DFT results

crystal & functional & remark & result \\
\hline
gas-phase dissociative ionization e⁻ + Hf(OMe)4(AsH3) → Hf(OMe)3(AsH3) + OCH3⁺ (rearranged) + 2 e⁻ & r²SCAN-D4//ωB97X-D3(BJ) & not checked against measurements & thermochemical threshold at 0 K 12.22 eV \\
reaction 10 Mo(s) + (CH3)3CNH2(g) → 4 Mo2C(s) + Mo2N(s) + 11/2 H2(g) & r²SCAN+rVV10//rev-vdW-DF2 & not checked against measurements & ΔE_elec of reaction -0.18 eV; free energy of reaction, ΔGr, at 200 °C and a partial pressure of 1 bar for each gas -3.91 eV; free energy of reaction, ΔGr, at 300 °C and a partial pressure of 1 bar for each gas -4.42 eV; free energy of reaction, ΔGr, at 400 °C and a partial pressure of 1 bar for each gas -4.95 eV \\